Simulation summary

Mo2WTaC4 (No. 156), pressurized to 3 GPa; LAK; density of states within about 0.2 eV of the Fermi level: 0.314 states/eV per atom
Zr2S3 (C2/m), -2.25% uniaxial strain along [100]; TM; reflectance at 589 nm: 27.83 %; refractive index at 589 nm: 1.678; extinction coefficient at 589 nm: 1.459; refractive index at 193 nm: 2.226; extinction coefficient at 193 nm: 1.921
A15 PdV3, under uniaxial strain of +1.5% in the [111] direction; mBEEF; density of states within about 0.2 eV of the Fermi level: 1.491 states/eV per atom
PdNbTaS6 (No. 8); MS-B86bl (remark: doubtful: it includes the strain energy of another functional's geometry); formation energy: -0.75 eV per atom
CoIrZr2 (No. 166), strained +0.75% in shear between [110] and [001]; DFT (r2SCAN); density of states within about 0.4 eV of the Fermi level: 0.491 states/eV per atom; largest spin moment on one atom: 1.603 μB
MnY2S4 (No. 227), under uniaxial strain of +3% in the [001] direction; PBEsol+DMFT; largest lasting moment of a d shell in the paramagnet: 4.754 μB; largest instantaneous moment of a d shell: 4.780 μB
CuSiBiS (No. 160); DFT (r2SCAN); density: 5.965 g/cm³; mean distance to the nearest neighbour: 2.323 Å; lattice constant a: 4.031 Å; lattice constant c: 19.75 Å; mean distance from the Bi site to its 4 nearest neighbours: 2.693 Å
AlCoRu2 (No. 123); DFT (PBEsol); elastic constant C12: 122.4 GPa; elastic constant C13: 198.0 GPa; elastic constant C33: 343.4 GPa; elastic constant C44: 148.1 GPa; largest spin moment on one atom: 1.319 μB; Poisson's ratio (Hill average): 0.303